DFT results

| compound | symmetry | case | method | remark | result |
|---|---|---|---|---|---|
| SrLaAgS3 | Pnma | - | DFT (r2SCAN) | - | atomic volume 24 A^3/atom |
| Ba5Ga5Pb | P-6m2 | - | DFT (r2SCAN) | - | atomic volume 31 A^3/atom |
| Y4Te3Se4 | C2/m | - | hybrid DFT (HSE06) | - | theoretical energy gap 2.1 eV |
| BiSc6S4 | Cmcm | - | DFT (r2SCAN) | - | atomic volume 20 A^3/atom |
| SmRhIn | P-62m | - | DFT (r2SCAN) | 4f moments left out | magnetization M 0.0 μB per atom |
| NaGeSbO5 | C2/c | - | G0W0@r²SCAN | - | theoretical E_g^G₀W₀ 5.16 eV |
| Ti3C2Sb | P63/mmc | - | DFT (r2SCAN) | - | atomic volume 13 A^3/atom |
| Li2Pb2S3 | R-3m | - | hybrid DFT (HSE06) | - | theoretical energy gap 1.7 eV |
| Ag2ZnGeTe3S(130) surface | Cm | against: water | HSE06, as a correction to r²SCAN+rVV10 | - | IP_HSE06 4.97 eV; depth of the HSE06 conduction band minimum below the vacuum level 4.37 eV |
| CeSmSi | I4/mmm | - | r²SCAN+rVV10 | 4f moments left out | magnetization M 0.4 μB per atom |
| HfZr4O | C2/c | interstitial F | DFT (r2SCAN) | - | F–host binding energy for a single guest atom 4.07 eV; relaxation volume of one F interstitial 4.3 Å3; F-induced change in net cell magnetic moment (one atom added) 0.00 Bohr magnetons |
| CdMnI4 | C2/m | - | r²SCAN+rVV10, without spin-orbit coupling, averaged at 300 K, over all directions | - | average effective mass of holes 0.99 m₀ |
| ZnHfO3(11-20) surface | R-3c | - | the study of adsorption in HSE06+D4 (starting from r²SCAN's structures) | - | HSE06-D4 E_ad of F 0.67 eV |
| Zn2Sn3O8 | P4332 | - | hybrid DFT (HSE06) | - | atomic volume 13 A^3/atom |
| Pb2As2O5 | P21/c | - | DFT (r2SCAN) | - | bulk modulus B 28 GPa |
| Mg2Pt5Ge(201) surface | Pbam | - | DFT (r2SCAN) | on (201), O next to Mg and Pt, H to Pt | E_FS(H2O dissociation, adjacent fragments, r²SCAN) -0.81 eV |